| Formula | Space group | System | Method | Remark | Isotropic ²⁹Si hyperfine coupling a [MHz] | Axial ²⁹Si hyperfine coupling b (A∥ = a + 2b) [MHz] |
|---|---|---|---|---|---|---|
| 4H-silicon carbide | No. 186 | (O<sub>C</sub>–Ge<sub>Si</sub>) defect complex, 4H polytype, charge +1, spin 1/2, on the hexagonal site of C and the quasi-cubic site of Si, about Cs symmetry, nucleus: Si with 4 C at 1.87 to 1.89 Å, 3.09 Å from the atom with the most spin, mean of 2 alike | PBEsol on HSE06 geometries | the isotropic part lacks core polarization | -21.1 | -0.99 |
| diamond cubic silicon | - | (Sb<sub>Si</sub>–Au<sub>Si</sub>) defect complex, charge 0, spin 1, about C3v symmetry, nucleus: Si with 4 Si at 2.35 to 2.37 Å, 3.83 Å from the atom with the most spin, mean of 6 alike | PBEsol on HSE06 geometries | the ground state is unsure; the isotropic part lacks core polarization | -6.99 | -1.87 |